Computed values

Task: estimate the HSE06-D3(BJ)//r2SCAN+rVV10 result for the reaction Zn-O-H* + SiCl4 → Zn-O-SiCl3* + HCl (next cycle's ligand exchange; following O-H* + ZnMe2 → O-ZnMe* + CH4 and then O-ZnMe* + H2O → O-Zn(OH)* + CH4; the grafted Zn is bonded to one O and one OH of the surface) on α-cristobalite SiO2(101) surface with 4.9 single silanol groups/nm² (1.63 nm² surface cell) (remark: not checked against measurements).
Answer: reactant adsorption energy (negative if bound) -0.53 eV and energy of the separated products relative to the separated reactants for the best site identified -0.77 eV

Task: estimate the HSE06-D3(BJ)//r2SCAN+rVV10 with a ωB97M-V cluster correction result for the etch step Cl2(g) → Cl (held as an anion, near the surface but with no covalent bond to it) + Cl (on its neighbour Si), with the surface's Si-Si parted (the first reaction of Cl2 near the Si-Si back bond of (*Si)2(*SiH)SiCl) on Si(100)-(2×1) passivated with one H per dimer atom (two per dimer) (surface unit cell of 1.18 nm²) (remark: not checked against measurements; a structure isn't fully relaxed).
Answer: adsorption energy before reaction (negative if bound) -0.28 eV and energy change from the separated reactants to the product 0.44 eV

Task: estimate the r2SCAN+rVV10 result for the etch step (*N)SiF3 + H(g) → *N• + SiHF3(g) (H• breaking the last Si-N back bond, from the Si side; once the site has reacted with 2 HF) on F/NH-terminated β-Si3N4(0001) (6.0 F/nm², 6.0 NH/nm²) (1.50 nm² supercell) (remark: not checked against measurements).
Answer: reactant adsorption energy (negative if bound) -0.08 eV, energy of the separated products relative to the separated reactants 0.76 eV, reaction energy before product desorption (relative to isolated reactants) 0.34 eV and desorption energy E_des of the volatile product 0.43 eV

Task: estimate the HSE06-D3(BJ)//r2SCAN+rVV10 with a ωB97M-V cluster correction result for the reaction Ge-H* + Ti(OiPr)4 → Ge-Ti(OiPr)3* + iPrOH (ligand exchange on a hydrogen-ended surface) on Ge(100)-(2×1), with one H on each dimer atom (1.28 nm² cell) (remark: not checked against measurements).
Answer: adsorption energy before reaction (negative if bound) -0.96 eV, overall reaction energy, from separated reactants to separated products -0.03 eV, energy of the adsorbed products relative to the separated reactants, before desorption -0.53 eV and desorption energy of the gas-phase product 0.51 eV